Computed values

Task: estimate the r²SCAN result for MoV2B6 in P6/mmm.
Answer: density of electronic states g(E) within roughly 0.2 eV on either side of the Fermi level 0.369 states/eV per atom

Q: What does PBEsol give for Ag2CuVTe4 in P-42m?
A: The E$_{form}$ is -0.1 eV atom⁻¹.

Task: estimate the PBEsol result for tetragonal Al$_{3}$As$_{2}$Sb in I$\bar{4}$m2 (remark: without LO-TO splitting).
Answer: highest phonon wavenumber at q = 0 (without LO–TO splitting) 365 cm^-1

Task: estimate the PBEsol result for rhombohedral FeMn$_{3}$Hf$_{2}$ in R$\bar{3}$m (uniaxially strained by +1% along [0001]) (remark: without LO-TO splitting).
Answer: highest phonon wavenumber at q = 0 (without LO–TO splitting) 337 cm^-1

Task: estimate the r²SCAN result for Ra2AsI in R-3m (remark: without LO-TO splitting).
Answer: highest phonon wavenumber at q = 0 (without LO–TO splitting) 129 cm^-1

Task: estimate the LDA result for Ba2CeRuO6 in Fm-3m.
Answer: density of electronic states g(E) within roughly 0.2 eV on either side of the Fermi level 0.485 states/eV per atom, degree of spin polarisation around E$_{F}$ -54.33 % and maximum site-projected spin moment 1.081 μB

Q: What does r²SCAN give for rhombohedral GaVO$_{3}$ in R$\bar{3}$?
A: The maximum site-projected spin moment is 1.629 μB.

Q: What does PBEsol give for In2Te5 in I4/m?
A: The E$_{form}$ is -0.2 eV atom⁻¹.
As measured, In2Te5 (phase not stated) has a formation enthalpy of -0.2596 eV/atom (298.15 K).

Q: What does r²SCAN give for Na4ZnAs2 in R-3m?
A: The effective mass of electrons is 0.19 m_e.

Task: estimate the HISS result for tetragonal CoTi$_{4}$P in I422.
Answer: calculated band gap E$_{g}$ 0.0 eV

Q: What does HISS give for monoclinic AlGa$_{3}$SeTe$_{2}$S$_{3}$ in Cm?
A: The calculated band gap E$_{g}$ is 0.9 eV.

Task: estimate the PBEsol result for Cr2Ni in Fd-3m.
Answer: atomic volume 11 Å^3/atom

Q: What does HSEsol give for monoclinic Ta$_{2}$ScLuO$_{8}$ in C2?
A: The calculated E$_{g}$^dir is 5.531 eV.

Task: estimate the HSE06 result for rhombohedral Zn$_{3}$Be$_{2}$Se$_{4}$Te in R3m (-2% (11$\bar{2}$0) biaxial strain) (remark: without LO-TO splitting).
Answer: highest phonon wavenumber at q = 0 (without LO–TO splitting) 565 cm^-1

Task: estimate the PBEsol result for ScTi in P-6m2 (1 + 1 superlattice).
Answer: density of electronic states g(E) within roughly 0.4 eV on either side of the Fermi level 1.409 states/eV per atom, shear modulus (VRH average) 48.10 GPa, polycrystalline Young's modulus (Hill) 120.7 GPa, highest Γ-point phonon frequency of the simulation cell 202.2 cm^-1, orientationally averaged unscreened plasma frequency 3.459 eV and Drude plasma frequency for light polarized in the basal plane 3.453 eV

Task: estimate the SCAN result for tetragonal Al$_{4}$GaP$_{5}$ in I$\bar{4}$m2 (using the GaAl$_{4}$As$_{5}$ cell parameters).
Answer: calculated E$_{g}$^dir 2.064 eV